DFT results

Q: What does DFT-HSE06 give for Y6CoO12 (space group R-3) (remark: doubtful: the run may have ended in a false, metastable or unconverged electronic or spin state)?
A: The largest spin moment on one atom is 2.089 μB.